DFT results

At the rev-vdW-DF2//r2SCAN+rVV10 level, the etch step (*Si)(*SiH)2SiH + H2O2(g) → (*Si)(*SiH)SiH(OH) + *SiH(OH) (H2O2 breaking the Si-Si chain bond) on Si(110), with one H on each top Si atom (1.25 nm² cell) (remark: not checked against measurements) shows a reaction energy from separated reactants to product of -3.77 eV.
At the rev-vdW-DF2 level, the reaction Mo((CH3)3CN)2(N(CH3)2)2* + H* → Mo((CH3)3CN)2(N(CH3)2)* + HN(CH3)2* on Mo/Si-terminated tetragonal MoSi2(110) (remark: this method puts whole depositions too far uphill) shows a ΔE_rxn (species adsorbed separately) of -1.35 eV.
According to r2SCAN+rVV10//rev-vdW-DF2, the surface reaction Si₃H₈_ad → SiH₃SiH₂SiH₂_ad + H_ad on Si-terminated Mo₃Si(110) in the presence of 5.9 coadsorbed I per nm² (1.35 nm² cell) (remark: not checked against measurements; it may split as it lands) has a ΔE_rxn (species adsorbed separately) of 0.46 eV.
According to rev-vdW-DF2//r2SCAN+rVV10, the etch step *Ta + *Cl → TaCl(g) (the Ta is an adatom, and takes Cl from the terrace) on Ta(110) + 0.8 Cl nm⁻² (terrace) (1.23 nm² cell) (remark: not checked against measurements; its electronic state is in doubt) has a reaction energy to the adsorbed products, before desorption of 0.45 eV and a ΔE_reaction (product adsorbed, most stable form found) of 0.42 eV.
According to RPBE//rev-vdW-DF2, the reaction H2* → 2 H* on Si-terminated MnP-type RhSi(011) (axes b < a < c) precovered with 12.6 Si per nm² (1.58 nm² cell) (remark: not checked against measurements; the search may have missed a lower arrangement of the layer) has a ΔE_rxn (species adsorbed separately) of -0.60 eV.
According to optB88-vdW//rev-vdW-DF2, the reaction IrO(Cp)* → Ir(Cp)* + O* on Ir(100) (remark: this method puts whole depositions too far uphill; an adsorbate's ring lies on the surface, and has nearly left its metal) has a ΔE_rxn (species adsorbed separately) of -0.36 eV.
At the r2SCAN+rVV10 level, the etch step (*O)SiF3 + HF(g) + NH3(g) → *OH + NH3(g) + SiF4(g) (HF breaking the last Si-O back bond, with NH3 as the proton's relay; once the site has reacted with 1 HF) on OH-covered SiO₂ (0001) surface (α-quartz model) with 9.7 silanediol-type hydroxyls per nm², counted as OH (1.44 nm² cell) (remark: not checked against measurements) shows an E_rxn, isolated reactants to isolated products of -0.22 eV, an energy change from the separated reactants to the products as adsorbed, desorption not included of -1.46 eV and an energy to desorb both gaseous products of 1.24 eV.
According to r2SCAN+rVV10//rev-vdW-DF2, the reaction NH3* → NH2* + H* on Rh(211) precovered with 2.8 CH2CHCH2 per nm² (1.07 nm² cell) (remark: not checked against measurements; the slab's lower magnetic state isn't used) has a ΔE_rxn (species adsorbed separately) of -0.15 eV.
According to optB88-vdW//rev-vdW-DF2, the dissociative step H₂* → 2 H* on the Ru(10-15) slab precovered to 1.8 dmbd nm⁻² (1.69 nm² cell, dmbd: 2,3-dimethylbutadiene) (remark: not checked against measurements; an adsorbed state may be short-lived; it may split as it lands) has a ΔE_rxn (species adsorbed separately) of -0.71 eV.
According to r2SCAN+rVV10, the reaction Si-O + HCl → Si-Cl + H-O of one molecule with one Si-O bond in amorphous La2Si2O7 (at one 1.6 Å bond picked for a low transition state, with the attacked Si bonded to 4 O, and the leaving O to 1 Si and 2 La at angles of 95° and 116° to the bond) (remark: this method missed its lab check on reaction energies; a learned potential made the glass; other bonds change too; the search is unsure in glasses with a metal; the molecule falls apart with no barrier; the attacked bond doesn't fully break) has a ΔE_r with respect to the isolated gas molecule and the empty glass host (exothermic if < 0) of 0.32 eV.
According to r2SCAN+rVV10//rev-vdW-DF2, the reaction Hf(MeCp)* → Hf* + (MeCp)* on Hf/N-terminated HfN(100) (remark: this method puts whole depositions too far uphill) has a ΔE_rxn (species adsorbed separately) of 1.17 eV.
According to rev-vdW-DF2//r2SCAN+rVV10, the ligand transfer F* + SiHCl(CH3)2 → Cl* + SiHF(CH3)2, which hands Cl to the added Zn atom (originally bonded to 5 F) on ZnF₂(110) surface with one added formula unit of ZnF₂ (1.65 nm² cell) (remark: not checked against measurements; the product has a lower form) has an E_rxn, isolated reactants to isolated products of -0.58 eV and an energy to desorb the gaseous product of 0.83 eV.